Simulation summary

compound  space group  case  theory  work function [eV]  measured
barium copper silicide BaCuSi  P6̄m2  (112̄0) surface plane, 12.3 Å film  TM  2.88  -
AlCu intermetallic  P2₁/m  (0 1 0) surface plane, 11.9 Å film  vdW-DF-C09  4.60  -
Mo2IrCo  P4/mmm  (110) surface, 7.6 Å film  DFT-PBEsol  4.67  -
Y₂Cu₂Ga intermetallic  Immm  (1 0 0) surface plane, 8.2 Å film  BEEF-vdW  3.70  -
Fe2O3  R-3c  (10-11) surface, 7.8 Å film  DFT-PBEsol  5.24  Fe2O3 (γ, spinel type, Fd-3m): work function = 3.9 eV
NbPd₇ intermetallic  I4/mmm  (1 0 0) surface plane, 7.8 Å film  r2SCAN+SOC  4.81  -
C1 La6 O5  C2/m  (0 1 0) surface plane, 5.5 Å film  r2SCAN+D3(BJ)-ATM  2.51  -
molybdenum phosphide MoP₂  Cmc2₁  (1 0 0) surface plane, 9.4 Å film  WC  4.36  -
MgZrAl intermetallic  -  (101̄0)-oriented film, about 14 Å thick (on the ordered crystal's own axes), with Si for the outermost Al  DFT-r2SCAN  3.88  -
Ge1 O1 Zr3  Cmcm  (1 1 0) surface plane, 13.4 Å film  vdW-DF2  3.95  -
VGe2  I4/mmm  (100) surface, 4.9 Å film  DFT-HSE06  4.68  -
Rh1 S2 Te1  R3̄m  (112̄0) surface plane, 8.8 Å film  GAM  4.78  -
Bi2 Ge1 Zr6  P6̄2m  (101̄0) surface plane, 19.8 Å film  DFT-r2SCAN  3.74  -
iridium boride IrB  P6̄m2  (112̄0) surface plane, 7.5 Å film  DFT-PBEsol  5.45  -
Y₂Pt₄InGa intermetallic  P3̄m1  (101̄0) surface plane, 11.5 Å film  DFT-HSE06  3.69  -
LaIr₂Al₃ intermetallic  Cmcm  (1 1 0) surface plane, 12.3 Å film  DFT-r2SCAN  3.28  -